{"compound": "Ca-substituted polar orthorhombic HfO2 with Ca on 6.25% of cation sites and 3.12% of the O sites vacant to compensate it", "system": "clamped to the polar phase's (111) plane at +2% biaxial strain, in its own lowest orientation, one quasi-random Hf30Ca2O62 cell", "method": "r2SCAN", "remark": "not checked against measurements", "shortest pseudocubic lattice parameter [Å]": 5.077, "intermediate pseudocubic lattice constant [Å]": 5.131, "longest pseudocubic lattice constant [Å]": 5.297}
{"compound": "Sr,Ta co-doped antipolar orthorhombic Pbca Hf0.5Zr0.5O2 with 6.25% Sr and 12.5% Ta on the cation sites", "system": "stress-free, one quasi-random Hf13Zr13Ta4Sr2O64 cell", "method": "PBEsol", "remark": "not checked against measurements", "shortest pseudocubic lattice parameter [Å]": 5.022, "intermediate pseudocubic lattice constant [Å]": 5.076, "longest pseudocubic lattice constant [Å]": 5.247}
{"compound": "antipolar orthorhombic (Pbca) Hf0.5Zr0.5O2 doped with 6.25 cat.% Er, charge-compensated by oxygen vacancies on 1.56% of the O sites", "system": "clamped to the polar phase's (111) plane at -2% biaxial strain, in its own lowest orientation, one quasi-random Hf15Zr15Er2O63 cell", "method": "LDA", "remark": "not checked against measurements", "shortest pseudocubic lattice parameter [Å]": 4.948, "intermediate pseudocubic lattice constant [Å]": 5.009, "longest pseudocubic lattice constant [Å]": 5.164}
{"compound": "tetragonal P42/nmc HfO2 with Ba and Ta substituting 6.25% and 12.5% of the cations, respectively", "system": "stress-free, one quasi-random Hf26Ta4Ba2O64 cell", "method": "r2SCAN+rVV10", "remark": "not checked against measurements; the tetragonal cell is distorted, and is tetragonal only on average", "shortest pseudocubic lattice parameter [Å]": 5.106, "intermediate pseudocubic lattice constant [Å]": 5.144, "longest pseudocubic lattice constant [Å]": 5.204}
{"compound": "Zn-substituted polar orthorhombic Hf0.5Zr0.5O2 with Zn on 3.12% of cation sites and 1.56% of the O sites vacant to compensate it", "system": "clamped to the polar phase's (001) plane at +2% biaxial strain, in its own lowest orientation, one quasi-random Zr16Hf15ZnO63 cell", "method": "r2SCAN", "remark": "not checked against measurements", "shortest pseudocubic lattice parameter [Å]": 4.998, "intermediate pseudocubic lattice constant [Å]": 5.150, "longest pseudocubic lattice constant [Å]": 5.366}
{"compound": "tetragonal P42/nmc Hf0.5Zr0.5O2 with Ba and Ta substituting 3.12% and 6.25% of the cations, respectively", "system": "stress-free, one quasi-random Zr15Hf14Ta2BaO64 cell", "method": "r2SCAN", "remark": "not checked against measurements; the tetragonal cell is distorted, and is tetragonal only on average", "shortest pseudocubic lattice parameter [Å]": 5.101, "intermediate pseudocubic lattice constant [Å]": 5.114, "longest pseudocubic lattice constant [Å]": 5.309}
{"compound": "tetragonal P42/nmc Hf0.5Zr0.5O2 with Y and P substituting 3.12% and 3.12% of the cations, respectively", "system": "stress-free, one quasi-random Hf15Zr15YPO64 cell", "method": "r2SCAN", "remark": "not checked against measurements", "shortest pseudocubic lattice parameter [Å]": 5.085, "intermediate pseudocubic lattice constant [Å]": 5.086, "longest pseudocubic lattice constant [Å]": 5.216}
{"compound": "non-polar orthorhombic (Pbcn) ZrO2 with N on 3.12% of the anion sites and Cl on 3.12% of the anion sites", "system": "stress-free, Zr32O60N2Cl2 cell", "method": "r2SCAN", "remark": "not checked against measurements", "shortest pseudocubic lattice parameter [Å]": 5.039, "intermediate pseudocubic lattice constant [Å]": 5.256, "longest pseudocubic lattice constant [Å]": 5.728}
{"compound": "tetragonal (P42/nmc) ZrO2 with Sc on 6.25% of the cation sites and Cl on 3.12% of the anion sites", "system": "stress-free, one quasi-random Zr30Sc2O62Cl2 cell", "method": "r2SCAN", "remark": "not checked against measurements; the tetragonal cell is distorted, and is tetragonal only on average", "shortest pseudocubic lattice parameter [Å]": 5.131, "intermediate pseudocubic lattice constant [Å]": 5.144, "longest pseudocubic lattice constant [Å]": 5.305}
{"compound": "vacancy-compensated Li-doped Hf0.5Zr0.5O2 (monoclinic, P21/c) with 6.25% Li on cation sites and 4.69% vacancies on O sites", "system": "stress-free, one quasi-random Hf15Zr15Li2O61 cell", "method": "LDA", "remark": "not checked against measurements", "shortest pseudocubic lattice parameter [Å]": 5.081, "intermediate pseudocubic lattice constant [Å]": 5.119, "longest pseudocubic lattice constant [Å]": 5.244}
{"compound": "lanthanum and hydrogen co-doped monoclinic ZrO2 (P21/c) with cation-site and anion-site dopant fractions of 3.12% and 1.56% respectively", "system": "stress-free, one quasi-random Zr31LaO63H cell", "method": "r2SCAN", "remark": "not checked against measurements", "shortest pseudocubic lattice parameter [Å]": 5.171, "intermediate pseudocubic lattice constant [Å]": 5.238, "longest pseudocubic lattice constant [Å]": 5.340}
{"compound": "monoclinic (P21/c) HfO2 with Ag on 6.25% of the cation sites and compensating vacancies on 4.69% of the O sites", "system": "stress-free, one quasi-random Hf30Ag2O61 cell", "method": "LDA", "remark": "not checked against measurements", "shortest pseudocubic lattice parameter [Å]": 5.058, "intermediate pseudocubic lattice constant [Å]": 5.130, "longest pseudocubic lattice constant [Å]": 5.239}
{"compound": "polar orthorhombic (Pca21) ZrO2 with uncompensated vacancies on 1.56% of the O sites", "system": "clamped to the polar phase's (001) plane at +2% biaxial strain, in its own lowest orientation, Zr32O63 cell", "method": "r2SCAN", "remark": "not checked against measurements", "shortest pseudocubic lattice parameter [Å]": 5.013, "intermediate pseudocubic lattice constant [Å]": 5.174, "longest pseudocubic lattice constant [Å]": 5.390}
{"compound": "tetragonal Hf0.5Zr0.5O2 (P42/nmc) doped with nitrogen on 3.12% of the anion sites, charge-balanced by oxygen vacancies on 1.56% of the O sites", "system": "clamped to the polar phase's (111) plane at 0% biaxial strain, in its own lowest orientation, one quasi-random Hf16Zr16O61N2 cell", "method": "r2SCAN+rVV10", "remark": "not checked against measurements", "shortest pseudocubic lattice parameter [Å]": 5.072, "intermediate pseudocubic lattice constant [Å]": 5.083, "longest pseudocubic lattice constant [Å]": 5.170}
{"compound": "Gd-substituted polar orthorhombic ZrO2 with Gd on 12.5% of cation sites and 3.12% of the O sites vacant to compensate it", "system": "clamped to the polar phase's (001) plane at 0% biaxial strain, in its own lowest orientation, one quasi-random Zr28Gd4O62 cell", "method": "r2SCAN+rVV10", "remark": "not checked against measurements", "shortest pseudocubic lattice parameter [Å]": 5.110, "intermediate pseudocubic lattice constant [Å]": 5.168, "longest pseudocubic lattice constant [Å]": 5.293}
{"compound": "Sr-substituted polar orthorhombic HfO2 with Sr on 3.12% of cation sites and 1.56% of the O sites vacant to compensate it", "system": "clamped to the polar phase's (001) plane at +2% biaxial strain, in its own lowest orientation, one quasi-random Hf31SrO63 cell", "method": "r2SCAN", "remark": "not checked against measurements", "shortest pseudocubic lattice parameter [Å]": 4.987, "intermediate pseudocubic lattice constant [Å]": 5.136, "longest pseudocubic lattice constant [Å]": 5.364}
{"compound": "polar orthorhombic (Pca21) ZrO2 with Nd on 6.25% of the cation sites and compensating vacancies on 1.56% of the O sites", "system": "clamped to the polar phase's (111) plane at +2% biaxial strain, in its own lowest orientation, one quasi-random Zr30Nd2O63 cell", "method": "PBEsol", "remark": "not checked against measurements", "shortest pseudocubic lattice parameter [Å]": 5.117, "intermediate pseudocubic lattice constant [Å]": 5.140, "longest pseudocubic lattice constant [Å]": 5.317}
{"compound": "tetragonal P42/nmc ZrO2 co-doped with Y on 3.12% of cation sites and H on 1.56% of anion sites", "system": "stress-free, one quasi-random Zr31YO63H cell", "method": "r2SCAN+rVV10", "remark": "not checked against measurements", "shortest pseudocubic lattice parameter [Å]": 5.088, "intermediate pseudocubic lattice constant [Å]": 5.088, "longest pseudocubic lattice constant [Å]": 5.202}
{"compound": "antipolar orthorhombic (Pbca) Hf0.5Zr0.5O2 doped with 3.12 cat.% Sr, charge-compensated by oxygen vacancies on 1.56% of the O sites", "system": "clamped to the polar phase's (111) plane at -3% biaxial strain, in its own lowest orientation, one quasi-random Zr16Hf15SrO63 cell", "method": "PBEsol", "remark": "not checked against measurements", "shortest pseudocubic lattice parameter [Å]": 4.969, "intermediate pseudocubic lattice constant [Å]": 5.040, "longest pseudocubic lattice constant [Å]": 5.185}
{"compound": "antipolar orthorhombic (Pbca) Hf0.5Zr0.5O2 with La on 12.5% of the cation sites and compensating vacancies on 3.12% of the O sites", "system": "clamped to the polar phase's (111) plane at 0% biaxial strain, in its own lowest orientation, one quasi-random Hf14Zr14La4O62 cell", "method": "r2SCAN", "remark": "not checked against measurements", "shortest pseudocubic lattice parameter [Å]": 5.095, "intermediate pseudocubic lattice constant [Å]": 5.186, "longest pseudocubic lattice constant [Å]": 5.303}
{"compound": "vacancy-compensated Zn-doped ZrO2 (monoclinic, P21/c) with 3.12% Zn on cation sites and 1.56% vacancies on O sites", "system": "clamped to the polar phase's (001) plane at +2% biaxial strain, in its own lowest orientation, one quasi-random Zr31ZnO63 cell", "method": "r2SCAN", "remark": "not checked against measurements", "shortest pseudocubic lattice parameter [Å]": 5.167, "intermediate pseudocubic lattice constant [Å]": 5.171, "longest pseudocubic lattice constant [Å]": 5.386}
{"compound": "O-deficient antipolar orthorhombic (Pbca) Hf0.5Zr0.5O2 with 3.12% of the O sites vacant, uncompensated", "system": "clamped to the polar phase's (111) plane at +2% biaxial strain, in its own lowest orientation, one quasi-random Hf16Zr16O62 cell", "method": "r2SCAN", "remark": "not checked against measurements", "shortest pseudocubic lattice parameter [Å]": 5.084, "intermediate pseudocubic lattice constant [Å]": 5.099, "longest pseudocubic lattice constant [Å]": 5.295}
{"compound": "vacancy-compensated Na-doped Hf0.5Zr0.5O2 (monoclinic, P21/c) with 6.25% Na on cation sites and 4.69% vacancies on O sites", "system": "stress-free, one quasi-random Hf15Zr15Na2O61 cell", "method": "LDA", "remark": "not checked against measurements", "shortest pseudocubic lattice parameter [Å]": 5.083, "intermediate pseudocubic lattice constant [Å]": 5.149, "longest pseudocubic lattice constant [Å]": 5.253}
{"compound": "La,V co-doped antipolar orthorhombic Pbca ZrO2 with 9.38% La and 9.38% V on the cation sites", "system": "stress-free, one quasi-random Zr26La3V3O64 cell", "method": "LDA", "remark": "not checked against measurements", "shortest pseudocubic lattice parameter [Å]": 5.010, "intermediate pseudocubic lattice constant [Å]": 5.058, "longest pseudocubic lattice constant [Å]": 5.222}
{"compound": "polar orthorhombic (Pca21) Hf0.5Zr0.5O2 with Al on 6.25% of the cation sites and compensating vacancies on 1.56% of the O sites", "system": "clamped to the polar phase's (001) plane at +1% biaxial strain, in its own lowest orientation, one quasi-random Hf15Zr15Al2O63 cell", "method": "r2SCAN+rVV10", "remark": "not checked against measurements", "shortest pseudocubic lattice parameter [Å]": 4.997, "intermediate pseudocubic lattice constant [Å]": 5.069, "longest pseudocubic lattice constant [Å]": 5.293}
{"compound": "polar orthorhombic (Pca21) ZrO2 with Ce on 12.5% of the cation sites", "system": "clamped to the polar phase's (111) plane at 0% biaxial strain, in its own lowest orientation, one quasi-random Zr28Ce4O64 cell", "method": "r2SCAN+rVV10", "remark": "not checked against measurements", "shortest pseudocubic lattice parameter [Å]": 5.117, "intermediate pseudocubic lattice constant [Å]": 5.146, "longest pseudocubic lattice constant [Å]": 5.302}
{"compound": "non-polar orthorhombic (Pbcn) HfO2", "system": "clamped to the polar phase's (101) plane at +3% biaxial strain, in its own lowest orientation", "method": "r2SCAN", "remark": "not checked against measurements", "shortest pseudocubic lattice parameter [Å]": 4.926, "intermediate pseudocubic lattice constant [Å]": 5.181, "longest pseudocubic lattice constant [Å]": 5.711}
{"compound": "Sr-doped m-Hf0.5Zr0.5O2 (space group P21/c), 3.12 cat.% Sr, with 1.56% compensating and 3.12% uncompensated vacancies on the O sites", "system": "stress-free, one quasi-random Zr16Hf15SrO61 cell", "method": "r2SCAN", "remark": "not checked against measurements", "shortest pseudocubic lattice parameter [Å]": 5.136, "intermediate pseudocubic lattice constant [Å]": 5.213, "longest pseudocubic lattice constant [Å]": 5.306}
{"compound": "antipolar orthorhombic (Pbca) ZrO2 doped with 6.25 cat.% La, charge-compensated by oxygen vacancies on 1.56% of the O sites", "system": "clamped to the polar phase's (001) plane at -1% biaxial strain, in its own lowest orientation, one quasi-random Zr30La2O63 cell", "method": "r2SCAN+rVV10", "remark": "not checked against measurements", "shortest pseudocubic lattice parameter [Å]": 5.036, "intermediate pseudocubic lattice constant [Å]": 5.152, "longest pseudocubic lattice constant [Å]": 5.247}
{"compound": "antipolar orthorhombic (Pbca) ZrO2 with S on 3.12% of the anion sites", "system": "stress-free, Zr32O62S2 cell", "method": "r2SCAN", "remark": "not checked against measurements", "shortest pseudocubic lattice parameter [Å]": 5.073, "intermediate pseudocubic lattice constant [Å]": 5.124, "longest pseudocubic lattice constant [Å]": 5.311}
{"compound": "antipolar orthorhombic (Pbca) ZrO2 with N on 3.12% of the anion sites and compensating vacancies on 1.56% of the O sites", "system": "clamped to the polar phase's (111) plane at +2% biaxial strain, in its own lowest orientation, Zr32O61N2 cell", "method": "PBEsol", "remark": "not checked against measurements", "shortest pseudocubic lattice parameter [Å]": 5.076, "intermediate pseudocubic lattice constant [Å]": 5.135, "longest pseudocubic lattice constant [Å]": 5.283}
{"compound": "Y,Mo co-doped antipolar orthorhombic Pbca Hf0.5Zr0.5O2 with 12.5% Y and 6.25% Mo on the cation sites", "system": "stress-free, one quasi-random Hf13Zr13Y4Mo2O64 cell", "method": "r2SCAN", "remark": "not checked against measurements", "shortest pseudocubic lattice parameter [Å]": 5.063, "intermediate pseudocubic lattice constant [Å]": 5.109, "longest pseudocubic lattice constant [Å]": 5.272}